Computed values

## a free-standing (101) film of 6 cation layers cut from tetragonal (P42/nmc) Hf0.5Zr0.5O2, indexed on a 3.6 × 3.6 × 5.2 Å cell, Hf and Zr in alternate planes, 1×2 cell, bare, doped with 2 Y for Hf and 1 O vacancy per 90 Å² cell, dopants in the middle layers
r2SCAN+rVV10 results
remark: not checked against measurements
mean effective coordination number (ECoN) of Y: 7.85
average bond length d_avg at the Y site: 2.329 Å
average atoms-in-molecules (AIM) charge on yttrium: 2.26 e
d_min(Y–Y): 7.23 Å
minimum distance r_min from Y to the O vacancy site: 4.12 Å
average change in bond vectors far from the dopants: 0.13 Å